{"compound": "NbMoCN", "space_group": "P-6m2", "system": "substitutional Sb on the Mo site, 1 out of 8", "method": "r²SCAN-L", "electronic DOS in a window of about ±0.4 eV centered on the Fermi energy [states/eV per atom]": 0.434}
{"compound": "MoRh2 intermetallic", "space_group": "Pnma", "system": "substitutional Pt on the Rh site (site 1 of 2), 1 out of 16", "method": "HSE06 hybrid DFT", "remark": "doubtful: it includes the strain energy of another functional's geometry", "substitutional energy [eV]": -0.09}
{"compound": "Sc2SiSe(11-20) surface", "space_group": "R-3m", "system": "5.7 Å slab", "method": "r2SCAN meta-GGA", "electronic DOS in a window of about ±0.2 eV centered on the Fermi energy [states/eV per atom]": 0.767}
{"compound": "rubidium lithium zinc selenide (RbLiZnSe2)", "space_group": "I-4m2", "method": "DFT (PBEsol)", "unit-cell edge length a [Å]": 4.113, "c lattice constant [Å]": 13.98, "D_calc [g cm⁻³]": 4.435, "mean distance to the closest neighbouring atom [Å]": 2.720, "mean Zn–neighbor distance (4 nearest neighbors) [Å]": 2.509}
{"compound": "In2GaAs2Sb", "space_group": "P-3m1", "system": "substitutional Si on the Ga site, 1 out of 4", "method": "HSE06 hybrid DFT", "electronic DOS in a window of about ±0.4 eV centered on the Fermi energy [states/eV per atom]": 0.374}
{"compound": "ScPd5Te", "space_group": "P4/mmm", "system": "Br substituting for Te, 1 in 4", "method": "MS-PBEl", "remark": "doubtful: it includes the strain energy of another functional's geometry", "substitutional energy [eV]": 2.16}
{"compound": "silver aluminium telluride", "space_group": "I-42d", "system": "substitutional Sn on the Te site, 1 out of 16", "method": "M05-2X", "remark": "doubtful", "theoretical maximum gap around the Fermi energy [eV]": 3.429, "measured": "undoped AgAlTe2 (I-42d): band gap = 2.27 eV"}
{"compound": "W6Ni7 intermetallic", "space_group": "R-3m", "system": "(10-11) surface, 4.0 Å slab", "method": "DFT (PBEsol)", "electronic DOS in a window of about ±0.2 eV centered on the Fermi energy [states/eV per atom]": 1.166}
{"compound": "molybdenum silicide (Mo3Si4)", "space_group": "I4/mmm", "system": "neutral missing Mo atom (14-fold site), 35-atom supercell, Si-rich conditions", "method": "r²SCAN+SOC", "remark": "doubtful: it includes the strain energy of another functional's geometry", "energy of formation [eV]": 2.39}
{"compound": "Ir2Rh intermetallic", "space_group": "P-3m1", "system": "(0001) surface, 13.2 Å slab", "method": "r²SCAN+SOC", "electron work function [eV]": 5.53}
{"compound": "Pd8In2Bi intermetallic", "space_group": "Cmmm", "system": "substitutional Zn on the In site, 1 out of 6", "method": "r2SCAN meta-GGA", "electronic DOS in a window of about ±0.4 eV centered on the Fermi energy [states/eV per atom]": 0.469}
{"compound": "Co8Ga7Ni", "space_group": "Cmmm", "system": "middle pair", "method": "r2SCAN meta-GGA", "shortest Ni–Ni distance [Å]": 4.000}
{"compound": "KTbS2", "space_group": "R-3m", "method": "PBE0", "theoretical gap between the highest occupied and lowest unoccupied levels [eV]": 3.719, "largest local magnetic moment (spin contribution) [μ_B]": 5.987}
{"compound": "Cs4PtO4", "space_group": "C2/m", "system": "(010) surface, 13.2 Å film", "method": "DFT-LDA", "electron work function [eV]": 3.29}
{"compound": "Pb3Sn3S4Se2", "space_group": "P-1", "system": "substitutional Au on the Sn site (next to 3 S and 3 Se), 1 out of 9", "method": "r2SCAN meta-GGA", "remark": "doubtful: the cells may differ in a second way, such as a distortion that only some of them made, so their differences needn't come from the stated change", "unit-cell edge length a [Å]": 4.231, "cell length b [Å]": 8.520, "c lattice constant [Å]": 9.412, "average distance from the impurity site to the 6 nearest atoms [Å]": 3.030, "relative variation of the volume per atom [%]": 1.426}
{"compound": "PdAsS(001) surface", "space_group": "P2_13", "system": "11.8 Å slab", "method": "v2-sregTM", "remark": "doubtful: the gap is so narrow that the bands may be crossed or inverted", "theoretical Eg [eV]": 0.09}
{"compound": "trirutile MgBi2O6", "method": "vdW-DF", "theoretical gap between the highest occupied and lowest unoccupied levels [eV]": 0.066}
{"compound": "L12 titanium trialuminide(111) surface", "system": "9.1 Å slab", "method": "MS-PBEl", "electron work function [eV]": 4.23}
{"compound": "Pd2Cu7Sn3", "space_group": "Imm2", "method": "DFT (PBEsol)", "unit-cell edge length a [Å]": 3.836, "cell length b [Å]": 11.55, "c lattice constant [Å]": 7.702, "D_calc [g cm⁻³]": 9.862, "mean distance to the closest neighbouring atom [Å]": 2.683, "mean Sn–neighbor distance (12 nearest neighbors) [Å]": 2.720}
{"compound": "CsO3Cl(11-20) surface", "space_group": "R3m", "system": "9.5 Å slab", "method": "DFT (PBEsol)", "theoretical Eg [eV]": 5.28}
{"compound": "MgZn3Si2O8", "space_group": "C2", "system": "neutral Zn vacancy (site 2 of 2), 28-atom cell, from the pure elements", "method": "DFT (PBEsol)", "energy of formation [eV]": 6.55}
{"compound": "YMnPt6", "space_group": "P4/mmm", "system": "Zn substituting for Pt (next to 4 Mn and 8 Pt), 1 in 24", "method": "DFT (PBEsol)", "remark": "doubtful", "net spin magnetic moment per cell [μ_B]": 16.43}
{"compound": "ordered PdGe0.25Si0.75", "space_group": "Pm", "system": "substitutional Ni on the Si site (site 3 of 3), 1 out of 12", "method": "HSE06 hybrid DFT", "remark": "doubtful: it includes the strain energy of another functional's geometry", "substitutional energy [eV]": 0.41}
{"compound": "SnGeTe3(010) surface", "space_group": "Ima2", "system": "12.6 Å slab", "method": "DFT-LDA", "theoretical Eg [eV]": 0.00}